Calculated properties

Q: What does PBEsol on r2SCAN geometries give for the recoil ejection of Hf from the surface of monoclinic HfO2(-111) with oxygen replaced by sulfur at 6.9 per nm², starting from the clean surface (Hf knocked outward at 0° to the surface normal, starting 1.21 Å below the highest atom, 5 Hf-S bonds to the substrate, 1.31 nm² supercell at 0 K) (remark: not checked against measurements)?
A: The unrelaxed removal energy of neutral Hf (all atoms fixed) is 16.93 eV.

Q: What does PBEsol on r2SCAN geometries give for the recoil ejection of SiBr from the surface of hydrogen-terminated silicon (100)-(2×1) with singly capped dimer atoms and 3.4 × 10¹⁴ cm⁻² of bromine in place of hydrogen (entire SiBr fragment knocked perpendicularly away from the surface, initially held by 3 Si–Si bonds with its Si atom 2.07 Å lower than the highest atom, lateral cell area 1.18 nm², 0 K) (remark: the same calculation in r2SCAN missed its lab check on differences between elements' cohesive energies)?
A: The frozen-geometry removal energy E_rem of neutral SiBr is 6.41 eV.

Q: What does r²SCAN give for the recoil ejection of AlF from the surface of reconstructed amorphous Al2O3 with F (whole AlF group kicked along the outward surface normal, 3 Al–O bonds to the surface, group's Al atom 1.40 Å below the topmost atom, 1.11 nm² cell, 0 K) (remark: not checked against measurements; a learned potential made the glass)?
A: The frozen-geometry removal energy E_rem of neutral AlF is 10.83 eV.

Task: estimate the RPBE on r2SCAN geometries result for the recoil ejection of GeCl from the surface of Si0.5Ge0.5 (100) (2×1) dimer-reconstructed surface, one H per dimer atom, partly Cl-substituted (6.5 Cl/nm² in place of H) (whole GeCl group kicked along the outward surface normal, 3 Ge–Si bonds to the surface, group's Ge atom 2.09 Å below the topmost atom, 1.22 nm² cell, 0 K) (remark: not checked against measurements).
Answer: frozen-geometry removal energy E_rem of neutral GeCl 4.48 eV